Computed values

1. tetragonal Zn2PI in I-42d, no. 122: r2SCAN+rVV10 maximum electromechanical coupling coefficient k_t² 1.2 %, maximum longitudinal piezoelectric strain coefficient 6.0 pC/N, maximum longitudinal piezoelectric constant e33 0.33 C/m², max. clamped-film piezoelectric constant e31,f 0.29 C/m², g33,max 56.3 mV m/N, highest thin-film figure of merit for energy harvesting (e31,f²/ε) 1.0 GPa